{"compound": "MoAu4", "space_group": "C2/m, No. 12", "method": "PBEsol", "density [g/cm³]": 17.62, "mean distance to the nearest neighbour [Å]": 2.821, "lattice constant a [Å]": 9.014, "lattice constant b [Å]": 4.088, "lattice constant c [Å]": 6.359, "β of the conventional cell [°]": 134.7}
{"compound": "GeSiO4", "space_group": "F-43m, No. 216", "method": "HSE06", "density [g/cm³]": 2.440, "mean distance to the nearest neighbour [Å]": 1.621, "lattice constant a [Å]": 7.653, "mean distance from the Ge site to its 4 nearest neighbours [Å]": 1.712}
{"compound": "Zr3S3Se2Te", "space_group": "P3m1, No. 156", "method": "rev-vdW-DF2", "density [g/cm³]": 4.928, "mean distance to the nearest neighbour [Å]": 2.664, "lattice constant a [Å]": 3.644, "lattice constant c [Å]": 19.21, "mean distance from the Zr site to its first shell of neighbours [Å]": 2.636}
{"compound": "Ti5Mo", "space_group": "P6/mmm, No. 191", "method": "r²SCAN", "density [g/cm³]": 5.593, "mean distance to the nearest neighbour [Å]": 2.672, "lattice constant a [Å]": 4.585, "lattice constant c [Å]": 5.468, "mean distance from the Mo site to its 14 nearest neighbours [Å]": 2.926}
{"compound": "cubic diamond (carbon)", "method": "HSE06", "density [g/cm³]": 3.573, "mean distance to the nearest neighbour [Å]": 1.536, "lattice constant a [Å]": 3.548, "shortest distance from C to another atom [Å]": 1.536, "experiment": "density = 3.52 g/cm³ (diamond, natural), a = 3.56 Å (diamond)"}
{"compound": "TiVCu", "space_group": "Cmmm", "method": "PBEsol", "density [g/cm³]": 6.658, "mean distance to the nearest neighbour [Å]": 2.599, "lattice constant a [Å]": 3.497, "lattice constant b [Å]": 11.96, "lattice constant c [Å]": 3.873, "mean distance from the V site to its 12 nearest neighbours [Å]": 2.684}
{"compound": "Ta8Te3", "space_group": "R-3m", "method": "r2SCAN+rVV10", "density [g/cm³]": 14.05, "mean distance to the nearest neighbour [Å]": 2.840, "lattice constant a [Å]": 3.245, "lattice constant c [Å]": 71.15, "mean distance from the Ta site to its first shell of neighbours [Å]": 2.844}
{"compound": "Zr6FeGa5", "space_group": "Immm, No. 71", "method": "PBEsol", "density [g/cm³]": 7.423, "mean distance to the nearest neighbour [Å]": 2.845, "lattice constant a [Å]": 4.236, "lattice constant b [Å]": 7.785, "lattice constant c [Å]": 12.91, "mean distance from the Ga site to its first shell of neighbours [Å]": 3.059}